{"compound": "monoclinic Ac₄B₄Br₅", "space_group": "C2/m", "method": "r²SCAN+rVV10", "CIE 1976 lightness": 56, "CIELAB a* (+ red, − green)": -4, "CIELAB yellow-blue coordinate b*": -2, "colour coordinate C* (CIELAB)": 4}
{"compound": "monoclinic YbTaH₇", "space_group": "P2₁/m", "method": "r2SCAN", "CIE 1976 lightness": 52, "CIELAB a* (+ red, − green)": 2, "CIELAB yellow-blue coordinate b*": 4, "colour coordinate C* (CIELAB)": 4}
{"compound": "Ru5Ir3", "space_group": "Cmmm", "method": "r2SCAN", "CIE 1976 lightness": 89, "CIELAB a* (+ red, − green)": 0.00, "CIELAB yellow-blue coordinate b*": 0.00, "colour coordinate C* (CIELAB)": 0.00}
{"compound": "monoclinic Y₃Ni₄In₇", "space_group": "C2/m", "method": "r2SCAN", "CIE 1976 lightness": 77, "CIELAB a* (+ red, − green)": 5, "CIELAB yellow-blue coordinate b*": 6, "colour coordinate C* (CIELAB)": 8}
{"compound": "monoclinic ZnGa", "space_group": "C2/m", "method": "r2SCAN", "CIE 1976 lightness": 92, "CIELAB a* (+ red, − green)": -1, "CIELAB yellow-blue coordinate b*": -2, "colour coordinate C* (CIELAB)": 2}
{"compound": "tetragonal MgPd₃B", "space_group": "P4/mbm", "method": "r2SCAN", "CIE 1976 lightness": 80, "CIELAB a* (+ red, − green)": 1, "CIELAB yellow-blue coordinate b*": 5, "colour coordinate C* (CIELAB)": 5}
{"compound": "trigonal Hf₂Ni₄GaAl", "space_group": "P3̄m1", "method": "r2SCAN", "CIE 1976 lightness": 71, "CIELAB a* (+ red, − green)": -1, "CIELAB yellow-blue coordinate b*": -3, "colour coordinate C* (CIELAB)": 3}
{"compound": "hexagonal LaZnSn", "space_group": "P6̄m2", "method": "r2SCAN", "CIE 1976 lightness": 71, "CIELAB a* (+ red, − green)": -2, "CIELAB yellow-blue coordinate b*": -2, "colour coordinate C* (CIELAB)": 3}
{"compound": "Y3Cu4Zn4", "space_group": "Immm", "method": "r2SCAN", "CIE 1976 lightness": 82, "CIELAB a* (+ red, − green)": 5, "CIELAB yellow-blue coordinate b*": 1, "colour coordinate C* (CIELAB)": 5}
{"compound": "orthorhombic Rb₂HgBr", "space_group": "Cmcm", "method": "r²SCAN+rVV10", "CIE 1976 lightness": 44, "CIELAB a* (+ red, − green)": 5, "CIELAB yellow-blue coordinate b*": 17, "colour coordinate C* (CIELAB)": 18}
{"compound": "tetragonal Ba₂MgIn₃Sn₄", "space_group": "P4̄m2", "method": "r2SCAN", "CIE 1976 lightness": 81, "CIELAB a* (+ red, − green)": -1, "CIELAB yellow-blue coordinate b*": -2, "colour coordinate C* (CIELAB)": 3}
{"compound": "hexagonal ScZrCu₄Ga₂", "space_group": "P6̄m2", "method": "r2SCAN", "CIE 1976 lightness": 76, "CIELAB a* (+ red, − green)": -4, "CIELAB yellow-blue coordinate b*": -1, "colour coordinate C* (CIELAB)": 4}
{"compound": "orthorhombic Ba₂ZnSi₃", "space_group": "Fmmm", "method": "r2SCAN", "CIE 1976 lightness": 67, "CIELAB a* (+ red, − green)": -5, "CIELAB yellow-blue coordinate b*": -2, "colour coordinate C* (CIELAB)": 5}
{"compound": "tetragonal Sr₂Rh₃PtBi₄", "space_group": "P4̄m2", "method": "r²SCAN+rVV10", "CIE 1976 lightness": 73, "CIELAB a* (+ red, − green)": -2, "CIELAB yellow-blue coordinate b*": 12, "colour coordinate C* (CIELAB)": 12}
{"compound": "tetragonal ScCo₄Si₂", "space_group": "P4₂/mnm", "method": "r2SCAN", "CIE 1976 lightness": 83, "CIELAB a* (+ red, − green)": -3, "CIELAB yellow-blue coordinate b*": 6, "colour coordinate C* (CIELAB)": 7}
{"compound": "CaNi2Ga", "space_group": "R-3m", "method": "r2SCAN", "CIE 1976 lightness": 74, "CIELAB a* (+ red, − green)": 3, "CIELAB yellow-blue coordinate b*": -3, "colour coordinate C* (CIELAB)": 4}
{"compound": "MgCu4Al", "space_group": "F-43m", "method": "r2SCAN", "CIE 1976 lightness": 86, "CIELAB a* (+ red, − green)": -1, "CIELAB yellow-blue coordinate b*": 7, "colour coordinate C* (CIELAB)": 7}
{"compound": "La3YSn12", "space_group": "P4/mmm", "method": "r2SCAN", "CIE 1976 lightness": 88, "CIELAB a* (+ red, − green)": -1, "CIELAB yellow-blue coordinate b*": 3, "colour coordinate C* (CIELAB)": 3}
{"compound": "monoclinic La₄RuPt", "space_group": "C2/c", "method": "r2SCAN", "CIE 1976 lightness": 73, "CIELAB a* (+ red, − green)": -1, "CIELAB yellow-blue coordinate b*": 1, "colour coordinate C* (CIELAB)": 1}
{"compound": "triclinic Ag₂Ga₄Al₃", "space_group": "P1̄", "method": "r2SCAN", "CIE 1976 lightness": 92, "CIELAB a* (+ red, − green)": 0.00, "CIELAB yellow-blue coordinate b*": -2, "colour coordinate C* (CIELAB)": 2}
{"compound": "tetragonal LaRhCuGa₂", "space_group": "P4/nmm", "method": "r2SCAN", "CIE 1976 lightness": 80, "CIELAB a* (+ red, − green)": 2, "CIELAB yellow-blue coordinate b*": 3, "colour coordinate C* (CIELAB)": 4}
{"compound": "rhombohedral Sc₄Rh₂CuIn", "space_group": "R3̄m", "method": "r2SCAN", "CIE 1976 lightness": 63, "CIELAB a* (+ red, − green)": 4, "CIELAB yellow-blue coordinate b*": -5, "colour coordinate C* (CIELAB)": 7}
{"compound": "Ba2SnAs2", "space_group": "P4/mbm", "method": "r²SCAN+rVV10", "CIE 1976 lightness": 70, "CIELAB a* (+ red, − green)": -2, "CIELAB yellow-blue coordinate b*": -1, "colour coordinate C* (CIELAB)": 2}
{"compound": "orthorhombic Ta₃InC", "space_group": "Cmcm", "method": "r2SCAN", "CIE 1976 lightness": 77, "CIELAB a* (+ red, − green)": 1, "CIELAB yellow-blue coordinate b*": 5, "colour coordinate C* (CIELAB)": 5}
{"compound": "YCo3Sn2", "space_group": "P6/mmm", "method": "r2SCAN", "CIE 1976 lightness": 75, "CIELAB a* (+ red, − green)": -1, "CIELAB yellow-blue coordinate b*": 2, "colour coordinate C* (CIELAB)": 3}
{"compound": "hexagonal GdAu₂Zn₃", "space_group": "P6/mmm", "method": "r2SCAN", "CIE 1976 lightness": 78, "CIELAB a* (+ red, − green)": 5, "CIELAB yellow-blue coordinate b*": 10, "colour coordinate C* (CIELAB)": 11}
{"compound": "orthorhombic Cu₃AuGe", "space_group": "Cmcm", "method": "r2SCAN", "CIE 1976 lightness": 82, "CIELAB a* (+ red, − green)": 6, "CIELAB yellow-blue coordinate b*": 8, "colour coordinate C* (CIELAB)": 10}
{"compound": "tetragonal ScAuP₂", "space_group": "P4/nmm", "method": "r2SCAN", "CIE 1976 lightness": 78, "CIELAB a* (+ red, − green)": -1, "CIELAB yellow-blue coordinate b*": 7, "colour coordinate C* (CIELAB)": 7}
{"compound": "cubic Ru₃Ge₇", "space_group": "Im3̄m", "method": "r2SCAN", "CIE 1976 lightness": 69, "CIELAB a* (+ red, − green)": 2, "CIELAB yellow-blue coordinate b*": -10, "colour coordinate C* (CIELAB)": 10}
{"compound": "monoclinic Ag₄TeSe", "space_group": "C2/c", "method": "r2SCAN", "CIE 1976 lightness": 68, "CIELAB a* (+ red, − green)": 0.00, "CIELAB yellow-blue coordinate b*": -2, "colour coordinate C* (CIELAB)": 2}
{"compound": "orthorhombic Ti₅TaIr₆", "space_group": "Immm", "method": "r2SCAN", "CIE 1976 lightness": 80, "CIELAB a* (+ red, − green)": 0.00, "CIELAB yellow-blue coordinate b*": 0.00, "colour coordinate C* (CIELAB)": 1}
{"compound": "cubic NbRhIrCu", "space_group": "F4̄3m", "method": "r2SCAN", "CIE 1976 lightness": 79, "CIELAB a* (+ red, − green)": 2, "CIELAB yellow-blue coordinate b*": -6, "colour coordinate C* (CIELAB)": 6}